Simulation summary

WPF [P-6m2] was studied in r2SCAN+rVV10, where its electronic density of states near the Fermi level (within about 0.2 eV) equals 0.862 states/eV per atom. Within PBE, InMg [R-3m] is found to have an electronic density of states near the Fermi level (within about 0.2 eV) of 0.379 states/eV per atom and a mean magnitude of the group velocity on the Fermi surface of 12.10 10⁵ m/s. V2Ti [Fd-3m] (+1.5% strain along [111], no Poisson relaxation) was studied in PBEsol, where its electronic density of states near the Fermi level (within about 0.2 eV) equals 2.639 states/eV per atom, its elastic strain energy equals 1.612 meV atom⁻¹ and its σ (uniaxial, tension positive) equals 2.193 GPa. Within PBE, MgSi3 [P-6m2] is found to have an electronic density of states near the Fermi level (within about 0.2 eV) of 0.397 states/eV per atom, a second-order elastic constant C11 of 51.07 GPa, a second-order elastic constant C12 of 49.56 GPa, a second-order elastic constant C13 of 75.92 GPa, a second-order elastic constant C33 of 110.7 GPa and a second-order elastic constant C44 of 21.69 GPa. Within r2SCAN+rVV10, Sn2NbS6 [P-3m1] (under 2 GPa) is found to have an electronic density of states near the Fermi level (within about 0.2 eV) of 0.254 states/eV per atom. RbN2 [I4/mmm] (+1.5% equibiaxial strain in (100), other strain components zero) was studied in PBEsol, where its electronic density of states near the Fermi level (within about 0.2 eV) equals 0.671 states/eV per atom, its mean magnitude of the group velocity on the Fermi surface equals 3.263 10⁵ m/s, its elastic strain energy equals 1.421 meV atom⁻¹ and its mean in-plane stress σ_∥ (positive = tensile) equals 0.851 GPa. VTaC2 [P-6m2] (uniaxial [0001] strain of -1%) was studied in LDA, where its electronic density of states near the Fermi level (within about 0.2 eV) equals 0.418 states/eV per atom, its elastic strain energy equals 1.068 meV atom⁻¹ and its σ (uniaxial, tension positive) equals -3.818 GPa. Within PBEsol, TiGeSi [F222] (+1% equibiaxial strain in (001), other strain components zero) is found to have an electronic density of states near the Fermi level (within about 0.2 eV) of 0.359 states/eV per atom, an elastic strain energy of 2.489 meV atom⁻¹ and a mean in-plane stress σ_∥ (positive = tensile) of 2.976 GPa. Within LDA, NiTiGeSi [Pmn21] (sheared by +6.75% between the [001] and [100] axes) is found to have an electronic density of states near the Fermi level (within about 0.2 eV) of 0.330 states/eV per atom. Within PBE, PbSn2Si [P3m1] (in the Sn2GeSi lattice) is found to have an electronic density of states near the Fermi level (within about 0.2 eV) of 0.210 states/eV per atom and a mean magnitude of the group velocity on the Fermi surface of 4.083 10⁵ m/s. CdPt2YP [P4/nmm] (in the YPt2InP lattice) was studied in PBEsol, where its electronic density of states near the Fermi level (within about 0.2 eV) equals 0.464 states/eV per atom. Within PBEsol, yttrium monotelluride (YTe) [P-6m2] (+1.5% biaxial strain parallel to (0001)) is found to have an electronic density of states near the Fermi level (within about 0.2 eV) of 1.379 states/eV per atom and a mean magnitude of the group velocity on the Fermi surface of 2.634 10⁵ m/s. Within revTPSS, NbTlCGe [R3m] is found to have an electronic density of states near the Fermi level (within about 0.2 eV) of 0.407 states/eV per atom and a mean magnitude of the group velocity on the Fermi surface of 5.821 10⁵ m/s. Within LDA, ordered TiSi0.5Ge0.5 [Pmmm] (uniaxial [100] strain of +1.6%) is found to have an electronic density of states near the Fermi level (within about 0.2 eV) of 0.575 states/eV per atom. Within PBE, Pt3Cd3Ga2 [Pmm2] (on the lattice of Pt3Zn3Ga2) is found to have an electronic density of states near the Fermi level (within about 0.2 eV) of 0.428 states/eV per atom. Within r²SCAN, NbTi2Zr2N5 [C2/m] is found to have an electronic density of states near the Fermi level (within about 0.2 eV) of 0.380 states/eV per atom. A15 AuTa3 [Pm-3n] was studied in PBEsol, where its electronic density of states near the Fermi level (within about 0.2 eV) equals 1.472 states/eV per atom. rock-salt LuS [Fm-3m] was studied in WC, where its electronic density of states near the Fermi level (within about 0.2 eV) equals 0.433 states/eV per atom, its mean magnitude of the group velocity on the Fermi surface equals 9.047 10⁵ m/s, its ħω_p (directional average) equals 7.096 eV and its directionally averaged resistivity–mean free path product equals 9.619 10⁻¹⁶ Ω m². Within revPBE, NiPdPtFe [Cmmm] (+1.5% biaxial strain parallel to (001)) is found to have an electronic density of states near the Fermi level (within about 0.2 eV) of 0.963 states/eV per atom, a spin polarization P close to the Fermi level of -50.06 % and a highest spin magnetic moment among all atomic sites of 3.111 μ_B. AlNb4N5 [C2/m] was studied in optB88-vdW, where its electronic density of states near the Fermi level (within about 0.2 eV) equals 0.320 states/eV per atom. Within PBE, TaRuCoAl [P4mm] (at 2 GPa) is found to have an electronic density of states near the Fermi level (within about 0.2 eV) of 0.566 states/eV per atom and a mean magnitude of the group velocity on the Fermi surface of 3.324 10⁵ m/s. Within PBEsol, Pd4GeSn [P-6m2] (at 7.5 GPa) is found to have an electronic density of states near the Fermi level (within about 0.2 eV) of 0.434 states/eV per atom. Within r²SCAN, ScTa2V [Pmm2] is found to have an electronic density of states near the Fermi level (within about 0.2 eV) of 0.979 states/eV per atom and a mean magnitude of the group velocity on the Fermi surface of 3.219 10⁵ m/s. Cr3Si-type AuV3 was studied in TPSS, where its electronic density of states near the Fermi level (within about 0.2 eV) equals 1.732 states/eV per atom. Si3CSn2 [P3m1] (+4.5% equibiaxial strain in (0001), other strain components zero) was studied in PBEsol, where its electronic density of states near the Fermi level (within about 0.2 eV) equals 0.101 states/eV per atom, its elastic strain energy equals 43.19 meV atom⁻¹ and its mean in-plane stress σ_∥ (positive = tensile) equals 6.987 GPa. Within PBE, TiNb [Pm-3m] is found to have an electronic density of states near the Fermi level (within about 0.2 eV) of 2.077 states/eV per atom and a mean magnitude of the group velocity on the Fermi surface of 3.706 10⁵ m/s. Cu2HfSc [P4/mmm] (uniaxial [100] strain of -0.5%) was studied in PBE, where its electronic density of states near the Fermi level (within about 0.2 eV) equals 1.141 states/eV per atom, its elastic strain energy equals 0.037 meV atom⁻¹ and its σ (uniaxial, tension positive) equals -0.241 GPa. PbSnGe2 [Pmm2] was studied in LDA (remark: doubtful: the k-mesh, or the interpolation on it, may be too coarse), where its electronic density of states near the Fermi level (within about 0.2 eV) equals 0.459 states/eV per atom. ordered CGe0.5Si0.5 [C2/m] was studied in PBE, where its electronic density of states near the Fermi level (within about 0.2 eV) equals 0.159 states/eV per atom. Within PBEsol, CoIr2NiSi4 [Pm] (-0.5% biaxial strain in the (001) plane) is found to have an electronic density of states near the Fermi level (within about 0.2 eV) of 0.299 states/eV per atom. AgIn2Sn2 [I4mm] was studied in r²SCAN (remark: doubtful: this method may have relaxed the cell to another structure than the given one), where its electronic density of states near the Fermi level (within about 0.2 eV) equals 0.440 states/eV per atom. Within LDA, AgCu3Nb2 [R-3m] is found to have an electronic density of states near the Fermi level (within about 0.2 eV) of 1.663 states/eV per atom.